First-principles data

Rh3Se4 (P-1) was studied in r²SCAN, where its formation enthalpy equals -0.45 eV/atom.

K3HSe2O8 (C2/c, no. 15) was studied in r2SCAN shifted to the HSE06 gap, where its static index of refraction (electronic only) equals 1.61, its electronic dielectric constant equals 2.59, its n(589 nm) equals 1.62, its optical anisotropy Δn in the long-wavelength limit equals 0.055, its birefringence at a wavelength of 589 nm equals 0.057 and its Abbe number (νd) equals 59.